compound	space group	functional	remark	B/G	longitudinal sound velocity vL [km s⁻¹]	transverse elastic wave velocity vt [km s⁻¹]	average sound velocity [km s⁻¹]	θ_Debye [K]	minimal lattice thermal conductivity (k_min) [W/m·K]
Ba₄Au₃Ge	No. 25	r2SCAN	metallic, and in good metals electrons carry most of the heat	2.43	2.65	1.37	1.53	141	0.29
C₁₆H₈Ag₂F₆N₂O₄	No. 15	r2SCAN+rVV10	-	3.00	3.20	1.54	1.73	233	0.72
Sr₅Ge₂Te₂	No. 64	r2SCAN+rVV10	-	1.48	3.92	2.34	2.59	241	0.47
CaPbF₆	No. 225	r2SCAN	-	2.54	4.82	2.45	2.74	301	0.73
Ba₂Pd₆SiSb	No. 166	r2SCAN	metallic, and in good metals electrons carry most of the heat	5.94	3.66	1.36	1.54	162	0.44
ErRu₂P₂	No. 139	r2SCAN	metallic, and in good metals electrons carry most of the heat	1.68	5.95	3.43	3.81	457	1.2
Pd₆GaSb	No. 123	r2SCAN	metallic, and in good metals electrons carry most of the heat	3.03	4.69	2.25	2.53	302	0.83
Mg₃Ni₂₀B₆	No. 225	r2SCAN	metallic, and in good metals electrons carry most of the heat	2.23	6.71	3.56	3.97	551	1.7
Mn₂Pd₅Cu	No. 139	r2SCAN	metallic, and in good metals electrons carry most of the heat	2.63	4.89	2.46	2.76	337	0.92
Ca₂Ir₂ZnSn₃	No. 8	r2SCAN	metallic, and in good metals electrons carry most of the heat	2.00	3.85	2.11	2.35	252	0.58
Zr₂Ni₄AlSi₃	No. 115	r2SCAN	metallic, and in good metals electrons carry most of the heat	2.38	6.62	3.43	3.84	477	1.3
CaY₂O₂	No. 139	r2SCAN+rVV10	metallic, and in good metals electrons carry most of the heat	1.72	4.94	2.83	3.14	315	0.67
BaAs	No. 71	r2SCAN+rVV10	-	2.99	3.26	1.57	1.76	157	0.32
HoMn₁₂	No. 119	r2SCAN	metallic, and in good metals electrons carry most of the heat	1.09	4.75	3.05	3.35	397	0.96
BaCaAu₄In₂	No. 166	r2SCAN	metallic, and in good metals electrons carry most of the heat	2.58	2.78	1.41	1.58	161	0.36
Zr₆InBi	No. 38	r2SCAN	metallic, and in good metals electrons carry most of the heat	2.26	4.45	2.34	2.62	275	0.63
C₉H₂₅NOPbSi₂	No. 2	r2SCAN+rVV10	-	2.32	2.69	1.41	1.57	220	0.67
Zr₆SiAs₂	No. 189	r2SCAN	metallic, and in good metals electrons carry most of the heat	1.77	5.89	3.35	3.72	409	0.96
Ca₂Ru₃O₈	No. 12	r2SCAN	-	2.86	6.24	3.05	3.43	436	1.3
Ca₄ScIn₅	No. 123	r2SCAN	metallic, and in good metals electrons carry most of the heat	1.78	3.94	2.23	2.48	246	0.52
ScNb₂Pd₉	No. 139	r2SCAN	metallic, and in good metals electrons carry most of the heat	2.40	5.28	2.73	3.06	365	0.96
AgIn₅Te₈	No. 111	r2SCAN+rVV10	-	2.05	2.90	1.58	1.76	160	0.32
MgCuP	No. 189	r2SCAN	-	1.89	6.21	3.46	3.85	469	1.2
FeCu2Al3	P4/mmm	r2SCAN	metallic, and in good metals electrons carry most of the heat	1.49	6.60	3.93	4.35	558	1.5
CoSO₄	No. 63	r2SCAN+U	-	1.89	6.05	3.37	3.75	500	1.4
Sc₅HfAg₄	No. 123	r2SCAN	metallic, and in good metals electrons carry most of the heat	2.25	4.51	2.38	2.66	289	0.69
Mo₃Cr₃C	No. 227	r2SCAN	metallic, and in good metals electrons carry most of the heat	1.77	6.67	3.79	4.21	538	1.5
ScRhIrIn	No. 216	r2SCAN	metallic, and in good metals electrons carry most of the heat	2.18	5.01	2.67	2.98	349	0.89
Pd₂CuGa	No. 139	r2SCAN	metallic, and in good metals electrons carry most of the heat	2.94	4.92	2.38	2.68	333	0.94
CsMnPO₃F₃	No. 4	r2SCAN+U	-	1.74	3.96	2.26	2.51	298	0.75
Gd₄RuCd	No. 216	r2SCAN	metallic, and in good metals electrons carry most of the heat	2.28	3.22	1.69	1.89	188	0.41
HfZrO₄	No. 109	r2SCAN	-	2.90	5.86	2.85	3.20	426	1.3